DFT results

rhombohedral CdLa2MnO6 in #146, R3 order with 71% unlike pairs | HISS (remark: doubtful: it includes the strain energy of another functional's geometry) | energy relative to the R-3 order 159.1 meV/atom
trigonal MoSbF6 in #147 | DFT (PBEsol) (remark: not the ground state; doubtful: the cells may be in different spin or electronic states, so their differences needn't come from the stated change) | energy relative to the R-3 order 23.67 meV/atom
rhombohedral CdIn2SiO6 in #146, R3 order with 65% unlike pairs | RPA@r2SCAN | energy relative to the R-3 order -28.60 meV/atom